DFT results

Compound, Space group, Case, Theory, Remark, Result
ThFe₄P₁₂, No. 204, "neutral point defect v_P, 34-atom cell", TPSS, "doubtful: the moment doesn't fit the electron count, so bands are partly filled on this k-mesh", total magnetization of the cell 0.541 μ_B; maximum local spin moment 0.165 μ_B
NaBa₄B₃N₆, No. 229, "point defect K_Ba, 1 in 16", N12, "doubtful: the moment doesn't fit the electron count, so bands are partly filled on this k-mesh", total magnetization of the cell 0.580 μ_B; maximum local spin moment 0.020 μ_B
tetragonal KBH4 (potassium tetrahydridoborate), P42/nmc, "Zn-on-B substitution, 1/8 substitution", r2SCAN meta-GGA, -, total magnetization of the cell 1 μ_B; maximum local spin moment 0.123 μ_B
tetragonal SrMoO₄, -, "point defect Co_Mo, 12.5% Co", r2SCAN+rVV10, "doubtful: the run may have ended in a false, metastable or unconverged electronic or spin state", total magnetization of the cell 3 μ_B; maximum local spin moment 1.757 μ_B
chalcopyrite CdGeP2, I-42d, "Ta substituting for Ge, 1 in 8", r2SCAN+D3(BJ)-ATM, -, total magnetization of the cell 1 μ_B; maximum local spin moment 0.451 μ_B
cubic InAs, No. 216, "point defect Mn_In, 25% Mn", r2SCAN+SOC, -, total magnetization of the cell 4.005 μ_B; maximum local spin moment 4.045 μ_B; maximum magnitude of the site-projected orbital moment 0.008 μ_B
wurtzite ZnS, -, "neutral point defect v_Zn, 36-atom cell", GGA-PBEsol, "doubtful: the moment doesn't fit the electron count, so bands are partly filled on this k-mesh", total magnetization of the cell 0.501 μ_B; maximum local spin moment 0.061 μ_B
InGa2AlAs4, I-42m, "neutral As vacancy, 32-atom cell", GGA-PBEsol, doubtful, total magnetization of the cell 0.398 μ_B; maximum local spin moment 0.039 μ_B
NaHgBiF6, P3, "neutral H interstitial, 27-atom cell", GGA-PBEsol, -, total magnetization of the cell 1 μ_B; maximum local spin moment 0.282 μ_B
MnPt7, I4/mmm, "neutral O interstitial, 32-atom cell", GGA-PBEsol, doubtful, total magnetization of the cell 0.577 μ_B
LaVO4, P21/c, "Gd substituting for V, 1 in 4", TASK, -, total magnetization of the cell 5 μ_B; maximum local spin moment 6.628 μ_B
wolframite-type GaTaO4, P2/c, "Al substituting for Ta, 1 in 4", GGA-PBEsol, -, total magnetization of the cell 2 μ_B; maximum local spin moment 0.484 μ_B